First-principles data

DFT-PBEsol predicts that In2YAlN4 in Ama2 (remark: doubtful: it relaxed to a cell whose proportions differ from the given one's by over 8%) has an enthalpy of formation of -0.72 eV per atom.
DFT-PBEsol gives TiSiC2 in P63mc an enthalpy of formation of -0.09 eV per atom.
DFT-PBE predicts that Ga<sub>2</sub>AlB<sub>3</sub>N<sub>6</sub> in P3m1, #156 has an enthalpy of formation of -0.58 eV per atom.
DFT-PBEsol gives B<sub>7</sub>P<sub>3</sub>Sb<sub>4</sub> in R3m, #160 an enthalpy of formation of 0.18 eV per atom.
SCAN predicts that Ni4P3S5 in R3 (remark: doubtful: it includes the strain energy of another functional's geometry) has an enthalpy of formation of -0.40 eV per atom.
DFT-PBE predicts that a sheet of WNbS2Te2 (remark: doubtful: it includes the strain energy of another functional's geometry) has an enthalpy of formation of -0.56 eV per atom.
DFT-PBEsol gives a freestanding sheet of TaSnSe<sub>4</sub> an enthalpy of formation of -0.52 eV per atom.
SevenNet-0 (machine-learned potential) gives Li2PdPbO4 in I-4m2 an enthalpy of formation of -1.14 eV per atom.
DFT-PBE predicts that In<sub>2</sub>GaAs<sub>3</sub> in P3m1, #156 (P3m1 configuration, 33% heteroatomic pairs) has an enthalpy of formation of -0.24 eV per atom.
PBE+D3 predicts that corundum-type In<sub>2</sub>O<sub>3</sub> has an enthalpy of formation of -1.58 eV per atom. In the lab, it shows a formation enthalpy of -925.92 kJ/mol (α, 298 K).
LAK gives HfZr2SiO8 in Amm2 (remark: doubtful: it includes the strain energy of another functional's geometry) an enthalpy of formation of -3.37 eV per atom.
DFT-PBE predicts that Cr<sub>4</sub>TiCN<sub>4</sub> in P3m1, #156 has an enthalpy of formation of -0.54 eV per atom.
DFT-PBEsol predicts that MgHfInC in P-6m2, #187 has an enthalpy of formation of -0.32 eV per atom.
PBE+U gives K6TiMn2F18 in P-3m1 an enthalpy of formation of -3.07 eV per atom.
DFT (LDA) predicts that In<sub>2</sub>GaAl<sub>3</sub>N<sub>6</sub> in Cm, #8 has an enthalpy of formation of -1.19 eV per atom.
AM05 gives Ba<sub>3</sub>SrTa<sub>2</sub>O<sub>9</sub> in P6<sub>3</sub>/mmc, #194 (remark: doubtful: it includes the strain energy of another functional's geometry) an enthalpy of formation of -3.12 eV per atom.
MACE-MPA-0 (machine-learned potential) predicts that Ni<sub>2</sub>Cu<sub>3</sub>Al<sub>3</sub> in P-6m2, #187 has an enthalpy of formation of -0.29 eV per atom.
LAK gives CdIn in Pm-3m, #221 (remark: doubtful: it includes the strain energy of another functional's geometry) an enthalpy of formation of 0.07 eV per atom.
PET-OMat-S (machine-learned potential) gives RuNiGeSi in P2<sub>1</sub>/m, #11 an enthalpy of formation of -0.38 eV per atom.
DFT-PBEsol gives Nb<sub>2</sub>GeAs in P6<sub>3</sub>/mmc, #194 an enthalpy of formation of -0.41 eV per atom.
AM05 predicts that Zr<sub>10</sub>AlIn<sub>6</sub>Sn in P-31m, #162 (remark: doubtful: it includes the strain energy of another functional's geometry) has an enthalpy of formation of -0.38 eV per atom.
DFT-r2SCAN gives ordered SnS<sub>0.5</sub>Se<sub>0.5</sub> in R-3m, #166 an enthalpy of formation of -0.40 eV per atom.
DFT-PBEsol gives KLaTi<sub>2</sub>O<sub>6</sub> in P4/mmm, #123 (initial space group Cm) an enthalpy of formation of -3.19 eV per atom.
PET-OMat-S (machine-learned potential) gives Ge<sub>2</sub>Ga<sub>2</sub>Se<sub>5</sub> in P-3m1, #164 (remark: doubtful: it includes the strain energy of another functional's geometry) an enthalpy of formation of -0.33 eV per atom.